Calculations on a neutral P vacancy in ZrP2S7 [Fddd] (P-rich) with r²SCAN+rVV10 yield a formation energy before geometry optimization of 6.57 eV and a change in total magnetic moment of 1 μ_B.
Calculations on the (100) surface of NiSi64 [P-43m] (ending in 8 Si over NiSi8) with r2SCAN yield a work function Φ of 4.62 eV.
Calculations on a neutral aluminum vacancy (V_Al) in CuAu-ordered In0.5Al0.5As [P-4m2, no. 115] (Al-rich regime) with r²SCAN+rVV10 yield a formation energy before geometry optimization of 4.82 eV.
With r²SCAN with HSE06 band edges, we obtain for nitrogen substituting for oxygen (N_O) in Mg6SnO8 [Fm-3m, no. 225] (Wyckoff 24e, fractional coordinates (0.24, 0, 0), defect formation energy minimized over allowed chemical potentials) (remark: The perfect crystal gains by a distortion that a defect or a carrier set off in another calculation, so it is probably unstable at 0 K, and these numbers are for the undistorted form) an E_form (EF at midgap) of 3.45 eV.